compound	space group	method	remark	formation enthalpy [eV atom⁻¹]
cubic Ta₂WCo	No. 225	DFT (r2SCAN)	-	-0.1
tetragonal Hf₂Nb₂Cu	No. 139	OFR2	-	-0.1
TlAlF4	P4/mmm	DFT (r2SCAN)	-	-3.3
Zr3Pt2PdZn3	P-62m	DFT-LDA	doubtful: it includes the strain energy of another functional's geometry	-0.8
Al4Te3S	Cm	HSE06+D3(BJ)	-	-0.5
trigonal RbLi₅Bi₂	No. 156	PBEsol+D3(BJ)	-	-0.5
monoclinic MgPbSn₂Te₄	No. 10	DFT (PBEsol)	-	-0.4
hexagonal K₂AgCuTe₂	No. 187	mBEEF	-	-0.7